Simulation summary

* α-cristobalite SiO2(101) with 4.9 single silanols per nm², band of the O-H stretch of weakly hydrogen-bonded OH bonded to Si (the lower in wavenumber of 2 such; 4 modes per cell) at the reacting site after the step O-SiMe3* + BCl3 → O-BCl2* + SiMe3Cl (earlier: SiMe3(NMe2) binds at O-H and loses NMe2 as HNMe2), 1.6 nm² cell: r2SCAN+rVV10 (remark: not checked against measurements; the product may have lower forms) infrared intensity per cell for polarization perpendicular to the surface 140 km/mol